DFT results

Compound & Symmetry & Method & Reflectivity for light of wavelength 450 nm [%] & Reflectivity for light of wavelength 550 nm [%] & Reflectivity for light of wavelength 633 nm [%] & Reflectivity for light of wavelength 650 nm [%] \\
\hline
AlCo$_2$La & P6$_3$/mmc & DFT-r2SCAN & 45 & 52 & 61 & 62 \\
Hf2NbN3 & C2/m & DFT-r2SCAN & 69 & 77 & 80 & 81 \\